Calculated properties

r²SCAN predicts that the (010) surface plane of InSr [#43] has a workfunction of 2.42 eV.